Calculated properties

formula; space group; case; functional; result
tetragonal NbRh4Al5; P4/mmm, #123; on the lattice of NbNi4Al5; HSE06; density of states within about 0.2 eV of the Fermi level 0.216 states/eV per atom
2H-WSe2; P63/mmc; +1.5% shear strain between [11-20] and [0001]; rVV10; "energy relative to the unstrained cell 0.217 meV/atom; shear stress 0.215 GPa"
trigonal CsLiAg2Te2; P-3m1, #164; -; HSE06; calculated band gap 1.5 eV
CuCNSe; P63mc; -; WC; calculated smallest direct gap 1.987 eV
Ti4GaSn; P-6m2; -1.5% biaxial strain in the (11-20) plane; PBEsol; "density of states within about 0.2 eV of the Fermi level 0.999 states/eV per atom; energy relative to the unstrained cell 5.533 meV/atom; mean in-plane stress, positive in tension -3.766 GPa"
tetragonal KSrTi2O6; P4/mmm, #123; -; HSE06; volume 12 Å³/atom
monoclinic tin(II) bromide; C2/m, #12; +1.5% uniaxial strain along [100], other dimensions held; LDA; lowest optical phonon at the zone centre (negative if imaginary) 26.42 cm⁻¹
tetragonal Au2CuSbSe4; I-42m, #121; at 1.5 GPa; MACE-MPA-0 (machine-learned potential); lowest optical phonon at the zone centre (negative if imaginary) 10.39 cm⁻¹